DFT results

NSc₂ (101̄7) (R3̄m, #166) | r²SCAN | surface energy: 1.5 J/m²
F₅Mn₃O (C2/m, #12) | r2SCAN+U | volume: 12 Å³ per atom
MoNb₃ (Fm3̄m, #225) | GGA-PBEsol | resistivity at 300 K: 10 μΩ cm
GeIn₄Se₄ (Pa3̄, #205) | r2SCAN+rVV10 | lowest optical vibration at Γ: 37 cm⁻¹ | highest vibration at Γ, with the longitudinal shift: 242 cm⁻¹ | polar coupling factor 1/ε∞ − 1/ε0: 0.0374